First-principles data

Within DFT-r2SCAN, Ti3CSb [Cmcm] is found to have a nearest neighbours (Ti–C) of 2.13 Å and a nearest neighbours (Ti–Sb) of 2.81 Å.

Within r2SCAN+rVV10, Rb3AlBi2 [Ibam] is found to have a nearest neighbours (Al–Bi) of 2.84 Å and a nearest neighbours (Rb–Bi) of 3.62 Å.